optB86b-vdW run on 5-layer WSe2 with AbA BaB AcA BaB AbA stacking, sites labeled bottom to top, uppercase for anions and lowercase for cations (remark: not checked against measurements; sensitive to the choice of valence shells) finished: interlayer binding energy (per interface) = 25.13 meV/Å²
DFT (r2SCAN) run on Li segregated at the Σ9 (114)[1-10] symmetric tilt grain boundary in bcc Mo, one solute per 0.84 nm² of boundary area (remark: only its sign was checked against measurements) finished: Rice-Wang change in the work of separation per solute atom (negative if embrittling) (solute at its most stable site on either fracture surface) = -1.54 eV, change in the work of separation per area (solute at its most stable site on either fracture surface) = -0.29 J/m²
rev-vdW-DF2 run on ligand dissociation step Ir(acac)2* → Ir(acac)* + acac* over Ir(100), acac: acetylacetonate (remark: the barrier may be far too high, as the path may not begin at the reactant's lowest pose) finished: Ir-O distance in the transition state (breaking bond) = 2.44 Å, magnitude of the transition state's imaginary frequency (rigid slab) = 151 cm-1, net Bader charge on the adsorbate in the transition state = -0.92 e, zero-point correction to the forward barrier = -0.01 eV
ωB97M-V//ωB97X-D3(BJ) run on gas-phase ligand exchange Mo((CH3)3CN)2Cl2 + Si2H6 → MoH((CH3)3CN)2Cl + SiH3SiH2Cl (remark: not checked against measurements) finished: activation enthalpy at 298 K (from separated reactants, singlet path) = 78.2 kJ/mol
r²SCAN ΔSCF on r²SCAN+rVV10 geometries run on hydroxylated α-Al2O3(0001) termination with 15.3 μ-OH/nm², O atom (in a molecule with no bond to the surface; bonded to C; accepting 2 H bonds from O) of intact adsorbed tBuCOOH, at a coverage of 0.73/nm² (remark: not checked against measurements) finished: core-level O 1s binding-energy shift (relative to O bonded to C in gaseous tBuCOOH) = -1.46 eV, initial-state part of the O 1s shift (relative to O bonded to C in gaseous tBuCOOH) = -0.38 eV, final-state (screening) part of the O 1s shift (relative to O bonded to C in gaseous tBuCOOH) = -1.08 eV
r²SCAN on r²SCAN+rVV10 geometries run on clean (0001) surface of β-Si3N4, surface Si atom (bonded to 3 N, and to O of the adsorbate; 0.3 Å below the adsorbate-free surface's top heavy atom; Si-N 1.70 to 1.78 Å, Si-adsorbate O 1.71 Å) beside intact adsorbed hexafluoroacetylacetone (enol), at a coverage of 0.67/nm² (remark: the surface is metastable, as it has a lower form; at best metastable, as a reacted form is lower) finished: Bader charge of Si (ground state) = 3.08 e, Bader charge of Si (with the core hole, counting its charge) = 3.02 e
RPBE//rev-vdW-DF2 run on reaction Ru(hfac)2(CO)2* → Ru(hfac)2(CO)* + CO* on Ru(0001) precovered with 5.0 H per nm², 1.59 nm² cell, hfac: hexafluoroacetylacetonate (remark: the search may have missed a lower arrangement of the layer; the top lies below the separated reactants or products) finished: energy of the transition state less that on the clean surface, both relative to the gas = 0.29 eV
hybrid DFT (HSE06) run on 4H-SiC, defect pair of antisite Si on the C sublattice and Mg on the Si site, 4H polytype, charge +1, spin 1/2, on the hexagonal site of Si and the quasi-cubic site of C, about Cs symmetry, nucleus: Si with 3 Si at 2.30 to 2.47 Å, 2 C at 2.31 to 2.33 Å and 1 Mg at 2.46 Å, part of the defect and with the most spin (remark: this charge is never the stable one; the isotropic part lacks core polarization) finished: isotropic ²⁹Si hyperfine coupling a = 58.2 MHz, axial ²⁹Si hyperfine coupling b (A∥ = a + 2b) = -22.2 MHz
BEEF-vdW on rev-vdW-DF2 geometries run on bare ZrN(100) surface, ordered monolayer of the thiol C10H5F17S (R-SH → RS* + ½ H2, R = 1H,1H,2H,2H-perfluorodecyl), Γ = 3.82 molecules nm⁻², 2/cell (remark: this kind of calculation missed its lab check; such changes were mostly too negative) finished: change in work function on coating = 2.69 eV
G0W0@ωB97X-D3(BJ)//ωB97X-D3(BJ) run on gaseous Rh(allyl)(CO)2, name: (allyl)dicarbonylrhodium (remark: not checked against measurements) finished: binding energy of occupied level 7 (counted from the highest, with levels of like energy grouped) = 15.1 eV, binding energy of occupied level 8 (counted from the highest, with levels of like energy grouped) = 15.6 eV, binding energy of occupied level 9 (counted from the highest, with levels of like energy grouped) = 15.7 eV, binding energy of occupied level 10 (counted from the highest, with levels of like energy grouped) = 15.8 eV, binding energy of occupied level 11 (counted from the highest, with levels of like energy grouped) = 16.8 eV, binding energy of occupied level 12 (counted from the highest, with levels of like energy grouped) = 18.8 eV
PBE0-D3(BJ)/SMD//B3LYP-D4 run on cleavage of the Si-C bond in SiF3-CH2Cl by aqueous OH⁻, a cluster model for as-deposited and plasma-treated low-k dielectrics, extra explicit waters: 3, etchant: 1 M, mechanism: associative (remark: this method missed its lab check) finished: Gibbs energy of the reactant complex relative to the separated reactants (25 °C) = 33.7 kJ/mol, Gibbs energy of the first intermediate relative to the separated reactants (adduct, 25 °C) = -61.5 kJ/mol, Gibbs energy of the second transition state relative to the separated reactants (Si-O forms, 25 °C) = -25.6 kJ/mol, Gibbs energy of the second intermediate relative to the separated reactants (adduct, 25 °C) = -29.0 kJ/mol, Gibbs energy of the third transition state relative to the separated reactants (Si-C breaks and H transfer, 25 °C) = 62.3 kJ/mol, Gibbs energy of the product complex relative to the separated reactants (25 °C) = -158.3 kJ/mol
ωB97M-V//ωB97X-D3(BJ) run on the gas-phase ligand exchange AlHCl2 + BH3 → AlH2Cl + BH2Cl (remark: not checked against measurements) finished: reaction enthalpy at 298 K = 57.9 kJ/mol, Gibbs energy of reaction at 100 °C and 1 bar = 53.9 kJ/mol, Gibbs energy of reaction at 200 °C and 1 bar = 52.9 kJ/mol, Gibbs energy of reaction at 300 °C and 1 bar = 51.9 kJ/mol, Gibbs energy of reaction at 400 °C and 1 bar = 50.9 kJ/mol